Calculated properties

| Compound | Functional | Remark | Result |
|---|---|---|---|
| adsorbed Mo(CO)(NO) on Mo(111) | rev-vdW-DF2 | some starts fell apart, so it may be short-lived | Mo–N bond length in the adsorbate 2.13 Å; Mo–O bond length in the adsorbate 2.00 Å; N–O bond length in the adsorbate 1.40 Å |
| Mo(HF)(NH)F2 adsorbed on Mo/N-terminated β-Mo2N(001) | rev-vdW-DF2 | some starts fell apart, so it may be short-lived | Mo–N bond length in the adsorbate 2.00 Å; N–H bond length in the adsorbate 1.03 Å |